PBEsol ΔSCF on r2SCAN geometries predicts that Si on Ga's site in zinc-blende GaAs (F-43m) (charge +1, atom: Ga with 4 As at 2.44 to 2.49 Å, 4.0 Å from the defect) (remark: such values missed their lab check, which had only other elements; one k-point can split like atoms by about 0.3 eV) has a Ga 2p binding energy shift with respect to the pristine bulk of 0.26 eV.

PBEsol ΔSCF on r2SCAN geometries gives a C-for-O substitution neighboring a C-for-O substitution (C_O–C_O) in monoclinic HfO₂ (P2₁/c) (charge -2, on the O site with 4 Hf at 2.14 to 2.25 Å and the O site with 3 Hf at 2.04 to 2.14 Å, atom: C with 1 C at 1.55 Å and 4 Hf at 2.11 to 2.25 Å, part of the defect) (remark: such values missed their lab check) a C 1s XPS chemical shift vs. interstitial C (q = +4) of -10.12 eV.

HSE06 predicts that an oxygen–gallium divacancy (v_O–v_Ga) in InGaZnO₄ (P2/m) (Ga and Zn ordered in rows, charge 0, spin 1/2, on the O site with 2 Ga and 2 Zn at a mean 1.99 Å, about C1 symmetry, nucleus: O with 1 Ga at 1.88 Å and 1 Zn at 1.99 Å, with the most spin) has a ¹⁷O isotropic hyperfine coupling constant of -46.6 MHz, a ¹⁷O anisotropic HFCC A_aniso (A∥ = A_iso + 2A_aniso) of -124 MHz, a ¹⁷O quadrupolar coupling constant CQ of -13.5 MHz, a η of 0.45, a Voronoi atomic spin population ρ of 0.823 electrons and a spin-up minus spin-down s occupation in the atom's PAW sphere of 0.012 electrons.

RPBE//rev-vdW-DF2 gives the reaction Ti(N(CH3)2)(NH3)(Cp)* → Ti(HN(CH3)2)(NH2)(Cp)* on N/Ti-terminated TiN(100) (remark: this method puts whole depositions too far uphill) an energy change of the surface reaction, each species adsorbed on its own of -0.27 eV.

HSE06 gives vanadium (V, which isn't a vacancy) on Si's site in β-Si3N4 (P63/m) (net spin 0 μB at charge +1 and 1 μB at charge 0) (remark: such barriers missed their lab check, and real ones can be far lower) an Eb,p (classical, CC diagram, q = 0 before capture) of 0.07 eV and an Eb (Marcus), hole capture, q = 0 of 0.06 eV.

r2SCAN on HSE06 geometries gives a silicon–carbon divacancy (v_Si–v_C) in 4H-SiC (P6₃mc) (4H polytype, charge 0, spin 1, on the hexagonal site of Si and the quasi-cubic site of C, about Cs symmetry, nucleus: C with 3 Si at 1.83 Å, with the most spin, mean of 3 alike) (remark: the ground state is unsure) a Voronoi atomic spin population ρ of 0.528 electrons.

r2SCAN+rVV10 predicts that one Ru atom on free-standing graphene with a single C vacancy, at 4% biaxial tension (at the transition state for passing through) (remark: the spin state depends on the k-mesh) has an atomic moment of ruthenium by Hirshfeld analysis of 0.91 μB and a total magnetic moment of 1.01 μB.

RPBE//rev-vdW-DF2 gives RhI₃(ads) → RhI₂(ads) + I(ads) on the Rh(111) surface (remark: this method puts whole depositions too far uphill) an energy change of the surface reaction, each species adsorbed on its own of -0.10 eV.